Computed values

monoclinic hafnium oxide, La at the Hf position (La_Hf), charge +2, spin 3/2, about C1 symmetry, nucleus: O with 2 Hf at 2.05 to 2.22 Å, 1 O at 2.31 Å and 1 La at 2.35 Å, 5.96 Å from the atom with the most spin, mean of 2 alike; hybrid DFT (HSE06) (remark: a lower, rearranged state exists); oxygen-17 hyperfine interaction tensor eigenvalue closest to zero 6.79 MHz; ¹⁷O principal hyperfine coupling constant (middle by magnitude) 7.09 MHz; principal component of A(¹⁷O) with the largest absolute value -74.6 MHz; A_iso^core(¹⁷O) 23.3 MHz